Simulation summary

Sr4HfZrSn2O12 [No. 87] | DFT-PBE | mixing enthalpy with respect to P4/m Sr2HfSnO6 and P4/m Sr2ZrSnO6: 0.181 meV atom⁻¹